{"compound": "YGa2", "space_group": "#191", "system": "isolated Ti solute atom", "method": "r2SCAN", "heat of solution of Ti on Y's site [eV]": -0.06, "heat of solution of Ti on Y's site at saturation [eV]": 1.30, "change of volume by one atom of Ti on Y's site [Å³]": -10.5, "binding energy of Ti on Y's site with a vacancy [eV]": 0.21}